Compound  Symmetry  Case  Functional  Remark  Result
triclinic PtSe2F  P-1, #2  -  r2SCAN+rVV10  -  entropy of lattice vibrations at 50 K 14.8 J/(mol K)
trigonal Mg6Ir2Pd  P-3m1, #164  neutral Va_Ir defect, Ir-rich limit  DFT (r2SCAN)  ends as Pd on Ir's site beside a vacancy of Pd  ΔM_net 0.0 Bohr magnetons
orthorhombic CoNi3Ir2  Fddd, #70  iridium-193 Mössbauer spectra  DFT (r2SCAN)  -  nuclear quadrupole splitting of Ir -0.39 mm/s; electric field gradient (EFG) Vzz at iridium nuclei -2.29 ×10²¹ V/m²; ηQ(Ir) 0.82
trigonal lanthanum oxyselenide (La2O2Se)  P-3m1, #164  vanadium atom occupying a La lattice site  r2SCAN with HSE06 band edges  -  zero-phonon line (ZPL) for hole capture at q = 0 1.72 eV; relaxation energy E_rel (hole capture, initial charge 0) 0.98 eV; avg. phonon energy (h⁺ capture at q = 0) 55 meV; lower bound on the Huang–Rhys factor S for hole capture in charge state 0 18.0; classical barrier for nonradiative hole capture in charge state 0 0.14 eV; vertical emission energy for radiative hole capture by the 0 state 0.74 eV
orthorhombic MnFeIrGe  Pmn21, #31  -  DFT (r2SCAN)  -  electric field gradient (EFG) Vzz at iridium nuclei 5.47 ×10²¹ V/m²; ηQ(Ir) 0.20; absolute value of the nuclear quadrupole coupling constant of iridium 108 MHz; highest zero-field quadrupole resonance frequency of the Ir nuclei 54.3 MHz
cubic HoPt2  Fd-3m, #227  -  PBE0  -  heat of formation -1.23 eV atom⁻¹
monoclinic antimony triselenide (Sb2Se3)  C2/m, #12  p-type carriers  HSE06+SOC  -  (S²σ/τ)_max at T = 300 K 14 ×10¹⁰ W/(m K² s)
BaLa3Ti4O12  P1  -  r2SCAN+U  -  cell volume per atom 12.7 Å^3/atom
tetragonal AgCuAl2Te4  I-4, #82  -  GW (G0W0 from r2SCAN)  -  calculated energy gap 2.33 eV
trigonal barium metatantalate (BaTa2O6)  P-31m, #162  O_i defect  r2SCAN with HSE06 band edges  further charges may be stable  (0/-2) defect level above the top of the valence band 2.73 eV; (0/-2) defect level below the bottom of the conduction band 3.20 eV
Sr8ZnAl2  C2/m  -  DFT (r2SCAN)  -  electric field gradient (EFG) Vzz at zinc nuclei -1.22 ×10²¹ V/m²; ηQ(Zn) 0.32; absolute value of the nuclear quadrupole coupling constant of zinc 3.58 MHz; highest zero-field quadrupole resonance frequency of the Zn nuclei 1.05 MHz; electric field gradient (EFG) Vzz at aluminum nuclei -1.52 ×10²¹ V/m²; ηQ(Al) 0.73
tetragonal Au2Se  P4/nmm, #129  -  r2SCAN+rVV10  -  electric field gradient (EFG) Vzz at gold nuclei -27.1 ×10²¹ V/m²; ηQ(Au) 0.84; absolute value of the nuclear quadrupole coupling constant of gold 359 MHz; highest zero-field quadrupole resonance frequency of the Au nuclei 199 MHz
monoclinic Sr6Sc2Al4O15  C2, #5  Mg_Sc defect, defect formation energy minimized over growth conditions  r2SCAN with HSE06 band edges  -  defect formation energy with EF halfway between the VBM and CBM -0.50 eV
orthorhombic MgB2C2  Cmce, #64  B_i defect  r2SCAN with HSE06 band edges  further charges may be stable  (-1/-2) defect level above the top of the valence band 1.75 eV; (-1/-2) defect level below the bottom of the conduction band 0.14 eV
rocksalt lithium iodide  -  -  BLYP  -  highest Γ phonon frequency (with NAC) 245 1/cm; zone-center LO phonon frequency 245 1/cm
La2Zn3Ga4Sn  P-4m2  -  DFT (r2SCAN)  -  elastic tensor component C44 22.4 GPa
rhombohedral LiPb(CO3)2  R-3, #148  -  r2SCAN shifted to the HSE06 gap  -  calculated absorption edge offset above Eg 0.31 eV; absorption threshold for vertical transitions at α = 10 μm⁻¹ 1.21 eV; ideal solar cell efficiency for a 0.5 μm thick absorber with direct absorption only 15.0 %
tetragonal Ta5Rh4Ir  P4/mmm, #123  iridium-193 Mössbauer spectra  DFT (r2SCAN)  -  nuclear quadrupole splitting of Ir -0.06 mm/s; electric field gradient (EFG) Vzz at iridium nuclei -0.39 ×10²¹ V/m²; ηQ(Ir) 0.00
hexagonal Sc3Pt3Al2  P63/mcm, #193  -  DFT (r2SCAN)  -  electric field gradient (EFG) Vzz at platinum nuclei 11.8 ×10²¹ V/m²; ηQ(Pt) 0.05
TaN/AlGaN2(10-10) stack  -  -  DFT (r2SCAN)  -  interface energy 0.15 J/m2
Fe2Pt6Au  C2/m  197Au Mössbauer spectrum  DFT (r2SCAN)  -  nuclear quadrupole splitting of Au -1.29 mm/s; electric field gradient (EFG) Vzz at gold nuclei -12.1 ×10²¹ V/m²; ηQ(Au) 0.15
c-Zr3N4  I-43d  at 300 K  DFT (r2SCAN)  -  % of heat-carrying phonon scattering from 4ph processes 4; percentage of lattice thermal conductivity from wave-like tunnelling 8
half-Heusler TiPtSn  F-43m, #216  conduction electrons  HSE06+SOC  -  (S²σ/τ)_max at T = 300 K 14 ×10¹⁰ W/(m K² s); (S²σ/τ)_max at T = 600 K 43 ×10¹⁰ W/(m K² s); (S²σ/τ)_max at T = 900 K 67 ×10¹⁰ W/(m K² s)
trigonal Ti3P2S8  P-3m1, #164  -  DFT (r2SCAN)  -  magnon stiffness 573 meV Å²; exchange stiffness constant Aex 1.6 pJ/m
cubic CoZr6Cl15  Im-3m, #229  temperature: 300 K  DFT (r2SCAN)  -  median mean free path (MFP) of heat-conducting phonons 58 nm; median group speed of heat-conducting phonon modes 2.1 km s⁻¹; median τph (heat carriers) 23 ps
hexagonal La3CoInS7  P63, #173  -  DFT (r2SCAN)  -  magnetic moment 0.00 μ_B/atom
I-42d CuGaS2(101) on I-42d ZnGeP2(101), fit 2  -  -  r2SCAN+rVV10  -  dipole at the interface 0.17 eV
orthorhombic Sr2AuGeSi2  Fmmm, #69  -  DFT (r2SCAN)  -  ηQ(Si) 0.25
cubic HfFeIrAl  F-43m, #216  -  HSE06+SOC  -  thermopower of the undoped material at 900 K assuming DOS-proportional scattering 744 uV/K
tetragonal Rb2PdI2Br4  I4/mmm, #139  -  r2SCAN+SOC  The undoped crystal's own electrons and holes change the coefficient by 10 μV/K or more up to 10¹⁸ per cm³ at 300 K, up to 10¹⁹ at 600 K and up to 10²⁰ at 900 K, and the second set's often at heavier doping and lower temperature too. Those values, of which some even have their sign reversed, hang on the gap, and on giving electrons and holes the same relaxation time. r2SCAN usually makes a gap too narrow. HSE06 gives these bands a gap of 0.85 eV  Sa (undoped, 300 K) 69 uV/K
amorphous SbSe (atomic ratio Sb:Se = 25:75)  -  -  r2SCAN+rVV10  -  average CN 2.285
Ba3TiS5  I4/mcm  interstitial Ba  hybrid DFT (HSE06)  further charges may be stable  (+2/+1) defect level above the top of the valence band 1.55 eV; (+2/+1) defect level below the bottom of the conduction band 0.65 eV